Calculated properties

We ran HSE06 hybrid DFT on a vacancy–magnesium defect pair (V_C–Mg_Si) in 4H-SiC (4H polytype, charge -1, spin 1/2, on the hexagonal site of C and the quasi-cubic site of Si, about Cs symmetry, nucleus: Si with 4 C at 1.88 to 1.89 Å, 3.03 Å from the atom with the most spin, mean of 2 alike) (remark: the isotropic part lacks core polarization) and found that its ²⁹Si isotropic hyperfine coupling constant is -22.4 MHz and its axial component b of the ²⁹Si hyperfine tensor (A∥ = a + 2b) is -1.97 MHz.

When a thallium substitutional (Tl_Si) in diamond cubic Si (charge 0, spin 1/2, about C3v symmetry, nucleus: Si with 4 Si at 2.35 to 2.36 Å, 3.71 Å from the atom with the most spin, mean of 3 alike) is calculated with DD-PBE0 on HSE06 geometries (remark: probably depends on the cell's size; the isotropic part lacks core polarization), the ²⁹Si isotropic hyperfine coupling constant is -7.26 MHz and the axial component b of the ²⁹Si hyperfine tensor (A∥ = a + 2b) is -4.20 MHz.

When gold at an interstitial site (Au_i) in beta-Si3N4 (charge -2, spin 1/2, about Cs symmetry, nucleus: Si with 4 N at 1.74 to 1.79 Å, 2.92 Å from the atom with the most spin) is calculated with PBEsol on HSE06 geometries (remark: this charge is never the stable one; the isotropic part lacks core polarization), the ²⁹Si isotropic hyperfine coupling constant is -10.6 MHz and the axial component b of the ²⁹Si hyperfine tensor (A∥ = a + 2b) is -0.73 MHz.

We ran DD-PBE0 on HSE06 geometries on B on Si's site next to P on Si's site in alpha-quartz SiO2 (space group P3221) (charge -1, spin 1/2, about C1 symmetry, nucleus: Si with 4 O at 1.60 to 1.63 Å, 3.13 Å from the atom with the most spin) (remark: this charge is never the stable one; the isotropic part lacks core polarization) and found that its ²⁹Si isotropic hyperfine coupling constant is -8.40 MHz and its axial component b of the ²⁹Si hyperfine tensor (A∥ = a + 2b) is -2.16 MHz.

We ran HSE06 hybrid DFT on a vacancy of N in Si2N2O (space group Cmc21) (charge +2, spin 1/2, about C1 symmetry, nucleus: Si with 1 O at 1.62 Å and 3 N at 1.71 to 1.75 Å, 2.91 Å from the atom with the most spin) (remark: this charge is never the stable one; the isotropic part lacks core polarization) and found that its ²⁹Si isotropic hyperfine coupling constant is -12.9 MHz and its axial component b of the ²⁹Si hyperfine tensor (A∥ = a + 2b) is -1.30 MHz.

We ran PBEsol on HSE06 geometries on a silicon–germanium divacancy (V_Si–V_Ge) in zinc blende Si0.5Ge0.5 (space group F-43m, No. 216) (an ordered alloy, charge -1, spin 1/2, about C1 symmetry, nucleus: Si with 3 Ge at 2.41 to 2.50 Å, 4.42 Å from the atom with the most spin) (remark: the ground state is unsure; sensitive to the k-mesh; rough, as it's sensitive to the k-mesh; the isotropic part lacks core polarization) and found that its ²⁹Si isotropic hyperfine coupling constant is -86.8 MHz and its axial component b of the ²⁹Si hyperfine tensor (A∥ = a + 2b) is -3.93 MHz.